{"formula": "Pt10TaHf", "sg": "#12", "case": "-3% isotropic strain within the (001) plane", "xc": "DFT-HSE06", "D(E) averaged from about 0.4 eV below to about 0.4 eV above E_F [states/eV per atom]": 0.521, "average in-plane stress (tensile positive) [GPa]": -9.329}
{"formula": "Sn3Zr8Ge", "sg": "#107", "xc": "DFT-r2SCAN", "D(E) averaged from about 0.4 eV below to about 0.4 eV above E_F [states/eV per atom]": 0.753, "maximum phonon frequency at Γ (simulation cell) [cm⁻¹]": 246.7, "alloy formation enthalpy from the P4/nmm parent compounds Zr2Ge and Zr2Sn [meV/atom]": 16.00}